First-principles data

r2SCAN gives COTe (space group R3m) (at 2 GPa) a calculated band gap of 2.7 eV.

r2SCAN predicts that In3ScS6 (space group R-3, #148) has a m_e* of 0.19 mₑ.

LDA gives CuV4Te8 (space group F-43m, #216) (remark: doubtful: it includes the strain energy of another functional's geometry) an E_form of -0.2 eV/atom.

LDA gives CrAl (space group Fd-3m) a magnetization M of 0.0 Bohr magnetons per atom.

mBEEF predicts that AuCoMn2Sb2 (space group P-4m2, #115) has a DOS within ~0.2 eV of E_F of 0.383 states/eV per atom, a spin polarization around the Fermi energy of 38.88 % and a maximum spin magnetic moment on a single atom of 4.058 Bohr magnetons.

HSE06 predicts that Ni4PtPd2Co (space group P4/mmm, #123) has a calculated band gap of 0.0 eV.

MACE-MPA-0 (machine-learned potential) predicts that Ga4NiCo2Y (space group R-3m, #166) (-1% uniaxial strain along [0001]) has an energy difference ΔE with respect to the unstrained lattice of 0.628 meV/atom and a longitudinal stress in uniaxial tension (+) or compression (−) of -1.312 GPa.

MACE-MPA-0 (machine-learned potential) gives GaW (space group I41/amd, #141) an E_form of 0.3 eV/atom.